Simulation summary

Q: What does DFT-LDA give for MoSe4Ti (P-6m2, hexagonal) (uniaxial [0001] strain of +1%)?
A: The volume is 20.3 A^3/atom.